First-principles data

LDA on r2SCAN+rVV10 geometries run on free-standing (011) slab of polar orthorhombic (Pca21) HfO2 with 8 cation layers, 1 by 2 cell, polar axis c, positive face gains 3 F⁻ and negative face has as many O swapped out for F per 74 Å² cell (remark: not checked against measurements) finished: energy of the crystal that it was cut from relative to the bulk monoclinic (P21/c) phase = 48.6 meV per cation